{"compound": "CrB-type CaSi", "system": "at 4 GPa", "method": "DFT (PBEsol)", "longest Ca–X distance (X = first-shell neighbor) [Å]": 3.798, "volume strain ε_V [%]": -6.026}